Calculated properties

| crystal | symmetry | system | method | remark | top zone-centre optical mode [1/cm] |
|---|---|---|---|---|---|
| La2ScSi2 | Immm, No. 71 | - | HSE06 | without LO-TO splitting | 292 |
| AgCuGa2O4 | P-6m2 | at 4.5 GPa | PBEsol+U | without LO-TO splitting | 742 |
| AlHfPd2 | P4/mmm | - | PBEsol | without LO-TO splitting | 282 |
| ZrSn2Te6 | R-3, No. 148 | - | HSE06+D3(BJ) | without LO-TO splitting | 211 |
| GeC | P-6m2, No. 187 | -3% biaxial strain in the (0001) plane | GFN1-xTB (tight binding) | without LO-TO splitting | 932 |
| In4AlN5 | Imm2, No. 44 | -1.2% uniaxial strain along [010] | r2SCAN | without LO-TO splitting | 687 |
| Ni5Sn | Cmmm, No. 65 | - | PBEsol | without LO-TO splitting | 271 |
| Zn4Hg3S6Se | R3m | at 1 GPa | r2SCAN | without LO-TO splitting | 343 |